Calculated properties

r2SCAN predicts that Rh in dilute solid solution in orthorhombic Hf2AlSi2 (Immm) (remark: it replaces Al) has an enthalpy of dissolution per solute atom at saturation of 0.33 eV and a volume change of -1.7 Å³ per solute atom.

r2SCAN gives the triclinic Sr3Al4O9(100) surface (P-1) (terminated by O over Sr) a theoretical energy gap at the surface of 3.85 eV.

r2SCAN+rVV10 gives the trigonal molybdenum sulfide selenide(0001) surface (P-3m1) (terminated by Se over Mo) a cleavage energy of 25.0 meV Å⁻² and a half the trace of the surface stress tensor (tensile positive) of 0.0 N/m.

RPA+ on HSE06's orbitals predicts that migration of the H interstitial in corundum alumina (q = -1) (remark: this method missed its lab check) has an E_mig for diffusion in three dimensions of 1.49 eV.